With SevenNet-0 (machine-learned potential), we obtain for a (010)-oriented surface of monoclinic SrCF [C2/m, no. 12] (film thickness 6.1 Å) a surface energy of 0.5 J/m².

With AM05, we obtain for a (11-20)-oriented surface of rhombohedral CsRb3Au4 [R-3m, no. 166] (film thickness 11.5 Å) (remark: doubtful: it includes the strain energy of another functional's geometry) a surface energy of 0.2 J/m².

With OFR2, we obtain for a (100)-oriented surface of tetragonal Mg2Rh2Si [P4/mbm, no. 127] (film thickness 12.1 Å) (remark: doubtful: it includes the strain energy of another functional's geometry) a surface energy of 2.0 J/m².

Calculations on a (11-20)-oriented surface of rhombohedral potassium hexafluorophosphate [R-3, no. 148] (film thickness 14.6 Å) with hybrid DFT (HSE06) (remark: doubtful) yield a surface energy of 0.1 J/m².

Calculations on the (100) surface of Rh3NiB2 [C2/m] (10.9 Å film) with DFT-PBEsol yield a surface energy of 2.5 J/m².

Calculations on the (100) surface of CaMgCu [Pbcm] (17.1 Å film) with HSEsol (remark: doubtful: it includes the strain energy of another functional's geometry) yield a surface energy of 0.7 J/m².

With DFT (LDA), we obtain for a (11-20)-oriented surface of rhombohedral Ga2AlBAs4 [R3m, no. 160] (film thickness 7.7 Å) (remark: doubtful: it includes the strain energy of another functional's geometry) a surface energy of 0.7 J/m².

Calculations on a (110)-oriented surface of tetragonal TiAgAl2 [P4mm, no. 99] (film thickness 8.4 Å) with DFT (r2SCAN) yield a surface energy of 1.3 J/m².

With BEEF-vdW, we obtain for the (100) surface of Cs2PdH4 [P42/mnm] (15.3 Å film) (remark: doubtful: it includes the strain energy of another functional's geometry) a surface energy of 0.2 J/m².

With DFT (r2SCAN), we obtain for the (11-20) surface of Li2YO6I [R-3] (7.7 Å film) a surface energy of 1.6 J/m².

With WC, we obtain for the (010) surface of Ba3Ga2Ge2 [Immm] (7.5 Å film) (remark: doubtful: it includes the strain energy of another functional's geometry) a surface energy of 1.0 J/m².

With hybrid DFT (HSE06), we obtain for the (100) surface of Zn2SnGeAs4 [I-4] (5.7 Å film) a surface energy of 0.8 J/m².

With DFT-PBEsol, we obtain for a (100)-oriented surface of tetragonal cadmium selenide [P4_2/mnm, no. 136] (film thickness 11.1 Å) a surface energy of 0.2 J/m².

With DFT (r2SCAN), we obtain for a (11-20)-oriented surface of rhombohedral Hf2ZnC [R-3m, no. 166] (film thickness 9.7 Å) a surface energy of 2.4 J/m².

With SevenNet-0 (machine-learned potential), we obtain for a (110)-oriented surface of orthorhombic MgZn2Te3 [C222_1, no. 20] (film thickness 11.8 Å) a surface energy of 0.3 J/m².

With DFT-PBEsol, we obtain for a (010)-oriented surface of orthorhombic La3Ga3Ge [Imm2, no. 44] (film thickness 8.8 Å) a surface energy of 1.2 J/m².

Calculations on the (110) surface of BaSrAgBi [F-43m] (11.5 Å film) with PET-OMat-S (machine-learned potential) yield a surface energy of 0.4 J/m².

With hybrid DFT (HSE06), we obtain for a (10-10)-oriented surface of hexagonal VGaO3 [P6_3/mmc, no. 194] (film thickness 10.9 Å) (remark: doubtful: it includes the strain energy of another functional's geometry) a surface energy of 1.2 J/m².

With DFT (LDA), we obtain for a (110)-oriented surface of tetragonal La2PdGa [P4/mmm, no. 123] (film thickness 7.7 Å) (remark: doubtful: it includes the strain energy of another functional's geometry) a surface energy of 1.0 J/m².

Calculations on a (010)-oriented surface of monoclinic In2F3 [C2/m, no. 12] (film thickness 8.6 Å) with AM05 yield a surface energy of 0.3 J/m².

With hybrid DFT (HSE06), we obtain for the (11-20) surface of CaPtGa [P-6m2] (10.7 Å film) (remark: doubtful: it includes the strain energy of another functional's geometry) a surface energy of 1.0 J/m².

Calculations on a (100)-oriented surface of tetragonal YRuSi [P4/nmm, no. 129] (film thickness 14.6 Å) with DFT (r2SCAN) yield a surface energy of 1.8 J/m².

With HSEsol+SOC, we obtain for a (001)-oriented surface of monoclinic InGaTe3 [P2_1/c, no. 14] (film thickness 11.0 Å) (remark: doubtful: it includes the strain energy of another functional's geometry) a surface energy of 0.3 J/m².

With hybrid DFT (HSE06), we obtain for a (100)-oriented surface of tetragonal CaY2O2 [I4/mmm, no. 139] (film thickness 9.7 Å) (remark: doubtful: it includes the strain energy of another functional's geometry) a surface energy of 0.8 J/m².

With hybrid DFT (HSE06), we obtain for a (010)-oriented surface of orthorhombic MgPb2Sn2Se5 [Imm2, no. 44] (film thickness 12.0 Å) a surface energy of 0.1 J/m².

Calculations on a (100)-oriented surface of tetragonal Sr2Ca2Mg [I4/mmm, no. 139] (film thickness 8.3 Å) with DFT-PBEsol yield a surface energy of 0.5 J/m².

Calculations on a (010)-oriented surface of monoclinic Co2Ge3 [C2/c, no. 15] (film thickness 9.9 Å) with MACE-MPA-0 (machine-learned potential) yield a surface energy of 1.1 J/m².

Calculations on a (100)-oriented surface of tetragonal Ti2Ag [I4/mmm, no. 139] (film thickness 7.3 Å) with HSEsol (remark: doubtful: it includes the strain energy of another functional's geometry) yield a surface energy of 2.3 J/m².

Calculations on a (0001)-oriented surface of hexagonal CrAl3 [P6_3/mmc, no. 194] (film thickness 6.8 Å) with WC (remark: doubtful: it includes the strain energy of another functional's geometry) yield a surface energy of 1.3 J/m².

With DFT-PBEsol, we obtain for a (11-20)-oriented surface of rhombohedral Co4PtNi3 [R3m, no. 160] (film thickness 6.3 Å) a surface energy of 2.5 J/m².

Calculations on a (100)-oriented surface of orthorhombic CaNi2P4 [Fddd, no. 70] (film thickness 6.4 Å) with SevenNet-0 (machine-learned potential) yield a surface energy of 0.5 J/m².

With PET-OMat-S (machine-learned potential), we obtain for a (001)-oriented surface of tetragonal MnPd4 [I4/m, no. 87] (film thickness 5.9 Å) (remark: not the ground state) a surface energy of 1.5 J/m².